Computed values

surface decomposition of C2H2* to CHC* + H* on the Al termination of Al3Ta(110) | r2SCAN+rVV10//rev-vdW-DF2 (remark: not checked against measurements) | reaction energy E_rxn, non-interacting separate adsorbates 0.62 eV
amorphous Si3N4 with surface densities of 4.3 NH2 and 4.3 NH per nm², Mo(CO)6 adsorbed on a full inhibitor layer of methanesulfonic acid (bound by MeSO3H + NH2* → CH3SO3* + NH3; 3.4 per nm²), less one molecule per cell,, lateral cell area 1.16 nm², under 10 Pa of gas | transition-state theory on r2SCAN+rVV10 (remark: not checked against measurements; one patch of a glass that a learned potential made; the slab has a lower form; with estimated vibrations) | lg θ_eq for molecular adsorption at 250 °C, with no reactions considered -6.7
hydrogenated amorphous SiCN with 39 atomic percent hydrogen (simulated as Si36N22C28H54), one NH3 molecule, saddle point at one simulation cell's bottleneck, Si13C10N3 ring, centered 1.84 Å from the closest atom of the pristine glass, closest contact H···H = 2.01 Å | r2SCAN+rVV10 (remark: the glass is a bond-switching model) | sum of the net Bader charges of the molecule's atoms 0.02 e | maximum bond length in the molecule 1.021 Å | maximum host-atom displacement 1.05 Å | glass deformation energy E_def 0.32 eV
amorphous In-Ga oxide (In:Ga = 1:1), Ga atom (neighbours O at 1.84, 1.86, 1.87 and 1.89 Å; nearest metal Ga at 3.02 Å; 3.1 Å from the defect) at interstitial H (charge +1; as a hydroxyl; nearest metals In at 2.7 Å, Ga at 2.7 Å, In at 2.7 Å, Ga at 2.8 Å and In at 2.9 Å) | DFT-r2SCAN (remark: not checked against measurements; a learned potential made the glass; includes a lasting rearrangement of the glass; without the cell's charged background, about 0.2 eV higher per unit of positive charge; with the core hole its sign may differ) | initial-state Ga 1s core-level shift (CLS) from the mean Ga binding energy in the defect-free film 0.34 eV | Ga 1s binding energy shift in the initial-state approximation, relative to the same atom without the defect 0.32 eV
clean c-TaN(100) with a distorted structure, C atom (in C6H15NSi; bonded to H, N and 2 C; one of 2 alike) of reacted SiH3(NiPr2) (split into C6H16NSi (on N and Ta) and H (on Ta)), surface coverage 0.65 nm⁻² | r2SCAN ΔSCF on r2SCAN+rVV10 geometries (remark: its lab check passed, but had no case like this; the thin slab distorts; the surface is metastable, as it has a lower form; the slab is probably too thin, so it may be 0.4 eV off; other products may be lower) | C 1s core-level binding energy relative to E_F (calibrated against one experimental peak) 286.38 eV
intermediate in the aqueous cleavage of the Ti-N bond of Ti(OOH)(OH)2-NHTi(OH)3 (a cluster model of titanium nitride in peroxide) by HCl, 3 further explicit waters, etchant at 1 mol/L, its parts already together, a path on which the metal first binds the new group; at this point: with the bond whole and a new group other than water on the metal | B3LYP-D4/C-PCM | Ti–N distance to the leaving group 2.129 Å | interatomic distance between Ti and Cl in the new bond 2.385 Å | entering group–reaction centre–leaving group bond angle 89 °
c-BN, V_B–V_N pair, global-minimum configuration found for each charge state | DFT-HSE06 (remark: not checked against measurements) | P_min (q = 0), lowest principal value of the elastic dipole tensor P_ij (P > 0 for expansion) -2.2 eV | intermediate principal elastic dipole component, charge 0 (sign convention: positive = expansive) 15.5 eV | largest principal value of the elastic dipole tensor in charge state 0 (positive for lattice expansion) 15.5 eV
amorphous InGaZnO4, O atom (bonded to 1 Ga and 3 Zn at 1.85 to 2.13 Å), pristine structure from quench run 6 | HSE06 on r2SCAN geometries (remark: such values missed their lab check; a learned potential made the glass) | C_Q(¹⁷O) -2.84 MHz
amorphous SiO2 with 4.1 OH per nm², reaction Ru(tmm)(CO)3 → Ru(tmm)(CO)2* + CO (Ru(tmm)(CO)3 = tricarbonyl(trimethylenemethane)ruthenium), 1.45 nm² cell | rev-vdW-DF2//r2SCAN+rVV10 (remark: r2SCAN+rVV10 missed its lab check on barriers; one patch of a glass that a learned potential made; the adsorbed and transition states count from slightly different forms of the surface; the saddle may be that of another motion; the slab has a lower form) | activation energy from the adsorbed state 1.81 eV
amorphous oxide with a metal composition of In:Ga:Zn = 2:1:1, In atom (with a share of the trapped electrons; neighbours O at 2.17, 2.30, 2.33, 2.36 and 2.43 Å; nearest metal Ga at 2.76 Å; 2.96 Å from the defect) at interstitial H (charge -1; as a hydroxyl; nearest metals Zn at 2.5 Å, Ga at 2.8 Å, In at 2.8 Å, In at 3.0 Å and In at 3.0 Å) | r2SCAN ΔSCF (remark: not checked against measurements; a learned potential made the glass; it may ionize in a larger cell; metals trap two of the electrons, and in HSE06 such forms are almost never as stable as charge +1; without the cell's charged background, about 0.2 eV higher per unit of positive charge) | E_B(In 3d) − ⟨E_B(In 3d, defect-free film)⟩ -0.25 eV
CHNC(CH3)NC* dissociation to CNC(CH3)NC* + H* at the (10-15) surface of ruthenium | harmonic transition-state theory on optB88-vdW//rev-vdW-DF2 (remark: the same calculation in rev-vdW-DF2 missed its lab check on barriers) | lg(k_fwd/s⁻¹) at 200 °C 10.3 | lg(k_fwd/s⁻¹) at 300 °C 11.0 | lg(k_fwd/s⁻¹) at 400 °C 11.5 | log10 of the reverse rate constant in s⁻¹ at 300 °C, per site at unit coverages 5.4
gaseous SnMe3(CH2tBu), name: trimethyl(neopentyl)tin | ωB97M-V//ωB97X-D3(BJ) (remark: not checked against measurements) | ionization energy without geometry relaxation 9.05 eV | IP_ad 8.11 eV
AlCl3 adsorbate on a clean RuAl(110) substrate, molecular adsorbate, areal density 1.00 nm⁻² | vdW-DF2 (remark: the same calculation in r2SCAN+rVV10 missed its lab check; counts from the monomer, though the vapour can be largely dimers; at best metastable, as a reacted form is lower in r2SCAN+rVV10) | adsorbate binding energy E_b (more negative = stronger binding) -1.47 eV
amorphous Ga2O3, Ga atom (neighbours O at 1.87, 1.90, 1.92, 1.93 and 2.25 Å; nearest metal Ga at 3.01 Å; 3.04 Å from the defect) at interstitial H (charge 0; as H on metal; nearest metals Ga at 1.8 Å, Ga at 2.5 Å, Ga at 2.5 Å, Ga at 2.8 Å and Ga at 3.0 Å) | LAK on r2SCAN geometries (remark: a learned potential made the glass; the isotropic part lacks core polarization; this form is never the stable one in HSE06) | isotropic average Tr(A)/3 of the ⁶⁹Ga hyperfine tensor -14.2 MHz | principal ⁶⁹Ga hyperfine coupling constant of smallest magnitude -13.5 MHz | intermediate-magnitude ⁶⁹Ga A-tensor principal component -14.3 MHz | ⁶⁹Ga hyperfine principal value (largest in magnitude) -14.7 MHz
amorphous oxide with a metal composition of In:Ga:Zn = 5:1:3, O atom (bonded to 2 In and 1 Ga; 3.27 Å from the defect) at an O vacancy (charge 0; the missing O was bonded to 3 In and 1 Zn; nearest metals In at 1.7 Å, In at 1.8 Å, In at 2.7 Å, Zn at 2.7 Å and In at 3.6 Å) | HSE06 on r2SCAN geometries (remark: such values missed their lab check; a learned potential made the glass) | C_Q(¹⁷O) 3.70 MHz
hydroxylated monoclinic ZrO2(-111) with 4.5 bridging OH nm⁻², reaction O-[C5H13O2Si]* + Ru(EtCp)2 → O-Ru(EtCp)* + [C5H13O2Si]EtCp* (Ru(EtCp)2 = bis(ethylcyclopentadienyl)ruthenium) at a full inhibitor layer of trimethoxy(propyl)silane (bound by Si(nPr)(OMe)3 + H* → SiC5H13O2* + CH4O; 2.3 per nm²), less one molecule per cell,, 1.33 nm² supercell | HSE06-D3(BJ)//r2SCAN+rVV10 (remark: not checked against measurements) | TS energy relative to separated reactants 2.75 eV | activation energy from the adsorbed state 4.12 eV | reaction energy before product desorption, relative to the separated reactants 2.64 eV